Calculations on tetragonal La-Co-Bi compound La4CoBi2 [I4/mmm, No. 139] with SevenNet-l3i5 (machine-learned potential) (remark: without LO-TO splitting) yield a highest phonon wavenumber at q = 0 (without LO–TO splitting) of 140 cm-1.

With DFT (PBEsol), we obtain for rhombohedral Rh-Co-Pt compound RhCo3Pt [R3m, No. 160] (remark: without LO-TO splitting) a highest phonon wavenumber at q = 0 (without LO–TO splitting) of 278 cm-1.

Calculations on monoclinic magnesium zinc oxide (MgZn5O6) [C2/m, No. 12] with DFT (PBEsol) (remark: without LO-TO splitting) yield a highest phonon wavenumber at q = 0 (without LO–TO splitting) of 513 cm-1.

With PET-OMat-S (machine-learned potential), we obtain for monoclinic magnesium vanadium oxide (Mg2V3O8) [C2/m, No. 12] (remark: without LO-TO splitting) a highest phonon wavenumber at q = 0 (without LO–TO splitting) of 670 cm-1.

Calculations on orthorhombic Sr-Ir-Au-In compound Sr2IrAuIn4 [Amm2, No. 38] with PET-OMat-S (machine-learned potential) (remark: without LO-TO splitting) yield a highest phonon wavenumber at q = 0 (without LO–TO splitting) of 145 cm-1.

With DFT (PBEsol), we obtain for monoclinic Sc-Zn-Ga compound Sc3Zn7Ga2 [C2/m, No. 12] (remark: without LO-TO splitting) a highest phonon wavenumber at q = 0 (without LO–TO splitting) of 268 cm-1.

With MACE-MPA-0 (machine-learned potential), we obtain for orthorhombic AuInLa3Mg2Pt2 [Amm2, No. 38] (remark: without LO-TO splitting) a highest phonon wavenumber at q = 0 (without LO–TO splitting) of 233 cm-1.

Calculations on rhombohedral Ru-Ni compound Ru5Ni2 [R-3m, No. 166] with DFT (PBEsol) (remark: without LO-TO splitting) yield a highest phonon wavenumber at q = 0 (without LO–TO splitting) of 255 cm-1.